Within PET-OMat-S (machine-learned potential), CrMnB8 (P2/m) is found to have a lowest zone-center optical phonon frequency (negative if imaginary) of 271.5 1/cm. Within PET-OMat-S (machine-learned potential), Au2InSb (P21/m) is found to have a lowest zone-center optical phonon frequency (negative if imaginary) of 30.19 1/cm. Within DFT-PBE, ScSn2TaO6 (Pmm2) is found to have a lowest zone-center optical phonon frequency (negative if imaginary) of -130.8 1/cm, a mean electronic dielectric constant ε_∞ of 6.120 and a long-wavelength index of refraction (isotropic average) of 2.474. Within DFT-PBEsol, zirconium(IV) nitride (Zr3N4) (I-43d) is found to have a lowest zone-center optical phonon frequency (negative if imaginary) of 59.64 1/cm, a mean electronic dielectric constant ε_∞ of 7.373, a long-wavelength index of refraction (isotropic average) of 2.715 and a birefringence (n_e − n_o) of 0.000. In experiments on Zr3N4 (phase not stated), the refractive index is 3.2. Within DFT-PBEsol, L12 PdCu3 (Pm-3m) (biaxially strained by +2% in the (001) plane) is found to have a lowest zone-center optical phonon frequency (negative if imaginary) of 140.4 1/cm. Within GFN1-xTB (tight binding), 3R-molybdenum disulfide ((0001) biaxial strain, ε_∥ = +1.5%, ε_⊥ = 0) (remark: doubtful: it relaxed to a cell whose proportions differ from the given one's by over 8%) is found to have a lowest zone-center optical phonon frequency (negative if imaginary) of 232.7 1/cm. A 2D form of molybdenum ditelluride (MoTe2) (in-plane uniaxial ε = +0.8%, ⊥ shortest lattice translation) was studied in DFT-r2SCAN, where its lowest zone-center optical phonon frequency (negative if imaginary) equals 117.0 1/cm. Within DFT-PBEsol, titanium dioxide (TiO2) (Fd-3m) (biaxially strained by +3% in the (001) plane) is found to have a lowest zone-center optical phonon frequency (negative if imaginary) of 64.71 1/cm, a mean electronic dielectric constant ε_∞ of 3.234, a long-wavelength index of refraction (isotropic average) of 1.798 and a birefringence (n_e − n_o) of -0.073. When unstrained TiO2 (phase not stated) is measured, the refractive index is 2.7 (in the visible). When unstrained TiO2 (rutile, P42/mnm) is measured, the electronic permittivity is 7.33 (low temperature) and the size of the birefringence is 0.287 (mean value). cubic perovskite barium stannate (+1% axial strain along [111] at fixed cross-section) was studied in DFT-PBEsol, where its lowest zone-center optical phonon frequency (negative if imaginary) equals 116.5 1/cm. Within MACE-MPA-0 (machine-learned potential), ReMoO6 (P4212) is found to have a lowest zone-center optical phonon frequency (negative if imaginary) of -164.1 1/cm. MnFePtPd (Pmmm) was studied in PET-OMat-S (machine-learned potential) (remark: not the ground state), where its lowest zone-center optical phonon frequency (negative if imaginary) equals 101.2 1/cm. ordered In0.75Ga0.25Se0.75S0.25 (P3m1) (biaxially strained by -4.5% in the (0001) plane) was studied in PET-OMat-S+D3(BJ) (machine-learned potential), where its lowest zone-center optical phonon frequency (negative if imaginary) equals 19.06 1/cm.